First-principles data

- PuOs4P12 [Im-3]: r²SCAN field gradient Vzz (Os) 17.5 ×10²¹ V/m², field gradient's asymmetry (Os) 0.08, quadrupole coupling size (Os) 364 MHz, highest NQR line (Os) 182 MHz